Simulation summary

formula & space group & measured & theory & result \\
\hline
epsilon-iron carbide & - & Fe3C (Pnma): saturation magnetisation 1.5 T & r²SCAN & magnetization 2.00 T; electron spin polarisation at εF -45 % \\
CsW2O6 & Fd-3m & - & r²SCAN & magnetization 0.085 T; electron spin polarisation at εF 100 % \\
gamma-trititanium pentoxide & C2/c & - & r2SCAN+U & magnetization 0.27 T \\
FeSb2O6 & P42/mnm & - & r²SCAN & magnetization 0.47 T; electron spin polarisation at εF -85 % \\
perovskite SrIrO3 & Pnma & - & r²SCAN & magnetization 0.19 T; electron spin polarisation at εF -87 % \\